DFT results

Crystal & Symmetry & Functional & Volume per atom [Å³/atom] \\
\hline
Heusler NbCo2Al & Fm-3m & r²SCAN+rVV10 & 13.0 \\
tetragonal CaRu2GeAs & I4mm & HISS & 17.6 \\
orthorhombic HfAl2 & Cmmm & HSE06 & 17.6 \\
triclinic Cd2Mg3ZnTe6 & P1 & r2SCAN & 33.3 \\